Computed values

crystal; symmetry; method; remark; ΔH_f [eV per atom]
BaCaSn₂O₆; Amm2; PBEsol; -; -2.28
Ni₂PdCuIn₈; P422; optPBE-vdW; -; -0.13
ZrRuIr₂; P4/mmm; PBEsol; -; -0.56
CaGe2Te3; Immm; MACE-MPA-0 (machine-learned potential); -; -0.56
Cu4AgSn; C2; MACE-MPA-0 (machine-learned potential); -; 0.05
Ba₃Sr₂CaO₆; C2; PBEsol; -; -2.73
LiCuAl₂Se₂S₂; C2; PET-OMAD-S+D3(BJ) (machine-learned potential); -; -0.94
L12 TaIr₃; -; r²SCAN; -; -0.74
BeZnTe₂; Pna2₁; MACE-MPA-0 (machine-learned potential); -; -0.44
TiAsTe₄; P2/m; r2SCAN+D3(BJ); -; -0.35
Ni₇Pt; P4/mmm; SevenNet-0 (machine-learned potential); -; -0.01
Ca₃InNSb₂; Immm; MS1; -; -0.78
Ba2IrZnO6; Fm-3m; HSE06; doubtful: it includes the strain energy of another functional's geometry; -1.79
FePt₂Mn₆; C2/m; r²SCAN; not the ground state; -0.18
PtCoCu₂Al₆; P3m1; PBEsol; -; -0.51
Ta₂Nb₄FeIr; Pm; BLYP; doubtful: it includes the strain energy of another functional's geometry; -0.19
Hf₃SnS₇Se; P3m1; MACE-MPA-0+D3(BJ) (machine-learned potential); -; -1.37
ScHSSe; Cmc2₁; r2SCAN+rVV10; -; -1.34
Sc₄ZnAuAg₆; I4mm; PET-OMat-S (machine-learned potential); -; -0.38
YRhH₆; R3̄m; PBEsol; -; -0.46
Hf₃V₃GeSi₂; P6̄2m; r²SCAN; -; -0.65
TaPt2Ni; I4/mmm; r²SCAN; -; -0.69
Sr₄SeTe₃; Cmmm; LDA; -; -1.94
Mo₃S₄Se₂; Cm; LDA; doubtful: it includes the strain energy of another functional's geometry; -0.98
TiVNb2S8; P-3m1; PET-OMat-S (machine-learned potential); doubtful: it includes the strain energy of another functional's geometry; -1.01
HfSi₃C₄; Amm2; HSE06; doubtful: it includes the strain energy of another functional's geometry; -0.09
Ta₈Sn; I4/mmm; PET-OMat-S (machine-learned potential); -; -0.01
Cd₇S₂Se₂Te₃; C2/m; PET-OMat-S (machine-learned potential); -; -0.38
LaNi₄Ga₂Al; R3̄m; MS-PBEl; doubtful: it includes the strain energy of another functional's geometry; -0.51
NbRh₂Zn; I4/mmm; r²SCAN; -; -0.59
Pb₃SnTi₂O₉; Pm; revTPSS; doubtful: it includes the strain energy of another functional's geometry; -2.03
TiAuB; P3̄m1; GAM; -; -0.60